LAK ΔSCF on r2SCAN geometries run on amorphous InGaZnO4 of low density (5.53 g/cm³), random atom, defect-free (remark: not checked against measurements; a learned potential made the glass) finished: Zn 2p BE shift vs. the defect-free film's Zn mean (average of the 13 sites with 4 O as bonded neighbors) = 0.00 eV, Zn 2p BE shift vs. the defect-free film's Zn mean (average of the 3 sites with 5 O as bonded neighbors) = 0.00 eV